Compound; Case; Method; R_Si–Cl [angstrom]; R_Si–C [angstrom]; R_C–H [angstrom]
gaseous (CH2SiCl2)2; name: 1,1,3,3-tetrachloro-1,3-disilacyclobutane; ωB97X-D3(BJ); 2.039; 1.874; 1.090